Within DFT-r2SCAN, Ca2Al7Si (#99) is found to have a magnetic moment per atom of 0.00 μB/atom. Within optB86b-vdW, InSnSeBr (P4/nmm) is found to have a magnetic moment per atom of 0.00 μB/atom. Dy(OH)2Cl (#11) was studied in rev-vdW-DF2 (remark: 4f moments left out), where its magnetic moment per atom equals 0.00 μB/atom. MgZr(CN2)3 (#182) was studied in DFT-r2SCAN, where its magnetic moment per atom equals 0.00 μB/atom. TlYSnCl6 (#143) was studied in r2SCAN+rVV10, where its magnetic moment per atom equals 0.00 μB/atom. Within DFT-PBEsol, LaNiAs (P63/mmc) is found to have a magnetic moment per atom of 0.00 μB/atom. Within DFT-r2SCAN, Ni5GaAs (#123) is found to have a magnetic moment per atom of 0.00 μB/atom. Within DFT-r2SCAN, Cu3Al5 (#216) is found to have a magnetic moment per atom of 0.00 μB/atom. Within r2SCAN+rVV10, ScZrI4 (#8) is found to have a magnetic moment per atom of 0.00 μB/atom. NbSF3 (#44) was studied in r2SCAN+D4, where its magnetic moment per atom equals 0.00 μB/atom. Within DFT-r2SCAN, YTi2O5F (Cm) is found to have a magnetic moment per atom of 0.00 μB/atom. Within optB86b-vdW, Pd(NH2)2 (#71) is found to have a magnetic moment per atom of 0.00 μB/atom. ZrCuSi (#194) was studied in DFT-r2SCAN, where its magnetic moment per atom equals 0.00 μB/atom. Within DFT-r2SCAN, Ti2B2C (P-6m2) is found to have a magnetic moment per atom of 0.00 μB/atom. Within r2SCAN+rVV10, SnNbSe2 (#194) is found to have a magnetic moment per atom of 0.00 μB/atom. Within DFT-r2SCAN, Li2HgBeF6 (#5) is found to have a magnetic moment per atom of 0.00 μB/atom.